Calculated properties

r2SCAN+rVV10 gives the (100) surface of PbPtSnO6 (P42nm) a surface formation energy of 1.62 J m⁻².